DFT results

[TASK] arsenic substituting for a threefold-coordinated silicon atom bonded to three nitrogen atoms close to the interface of SiO2 on Si3N4, 2.0 Å into the amorphous Si3N4 from interface 1 (remark: one site in one model; shallow levels aren't counted; the defect moves or rebonds away from this site): stable charge state at the VBM of amorphous Si3N4 = 0.00 e, thermodynamically stable charge state for EF at the a-Si3N4 CBM = -2 e